amorphous SiO2 with 4.1 OH per nm², band of the O-H stretch of hydrogen-bonded OH bonded to Si (the lower in wavenumber of 2 such; one mode per cell) at the reacting site before the step O-H* + O-Hf(OH)3* → (O)2Hf(OH)2* + H2O (earlier: HfCl4 binds at O-H and loses Cl as HCl, then H2O replaces the grafted group's Cl with OH, releasing HCl (three times)), 1.5 nm² cell
functional: PBEsol
remark: not checked against measurements; one small patch, and a learned potential made the glass; rough, from few k-points
infrared intensity per cell, sum of the two in-plane polarizations: 1800 km/mol